Calculated properties

SiF2I on Ni-terminated delta-Ni2Si(100) (axes b < a < c) / rev-vdW-DF2 (remark: a bond is so stretched that an adsorbate may be little more than its pieces) / shortest bond from adsorbate Si to surface Ni 2.17 Å / shortest bond from adsorbate I to surface Ni 2.57 Å / F-Si bond length within the adsorbate 1.60 Å
SiFI2 on the Ni/Si-terminated (111) surface of NiSi / rev-vdW-DF2 / shortest bond from adsorbate Si to surface Ni 2.18 Å / shortest bond from adsorbate I to surface Si 2.70 Å / F-Si bond length within the adsorbate 1.61 Å / longest Si-I bond length within the adsorbate 2.75 Å
SiH(CH3)2 adsorbed on Ni(111) / rev-vdW-DF2 / shortest bond from adsorbate Si to surface Ni 2.25 Å / shortest bond from adsorbate H to surface Ni 1.55 Å / C-Si bond length within the adsorbate 1.89 Å / Si-H bond length within the adsorbate 1.78 Å